| compound | symmetry | theory | lowest optical phonon frequency at Γ (imaginary shown as negative) [cm-1] |
|---|---|---|---|
| NbSiC<sub>2</sub> | P6<sub>3</sub>mc, #186 | DFT-LDA | 68.64 |
| AlTaTe<sub>4</sub> | P2/m, #10 | PBE+D3(BJ) | 30.50 |
| PdNiSi<sub>2</sub> | P4mm, #99 | GGA-PBEsol | 152.9 |
| MgZnSe2 | R3m | PET-OMAD-S+D3(BJ) (machine-learned potential) | 45.46 |
| TiNiS2 | Imm2 | MACE-MPA-0 (machine-learned potential) | 76.49 |
| ZrTiSi<sub>2</sub> | Pmc2<sub>1</sub>, #26 | PET-MAD-S 1.6 (machine-learned potential) | 144.2 |
| Na3Pb2 | Cmmm | DFT-LDA | 42.14 |
| Pb<sub>3</sub>Sn<sub>2</sub>S<sub>4</sub>Se | R3m, #160 | PET-MAD-S 1.6 (machine-learned potential) | 12.69 |
| W2MoSi6 | C2/m | GGA-PBE | 157.4 |
| Ga<sub>3</sub>PAsSb | Imm2, #44 | GGA-PBE | 54.27 |
| HfSn<sub>2</sub>S<sub>6</sub> | C2/m, #12 | PET-OMat-S+D3(BJ) (machine-learned potential) | 43.98 |
| InGaSb<sub>2</sub> | P3m1, #156 | GGA-PBEsol | 30.75 |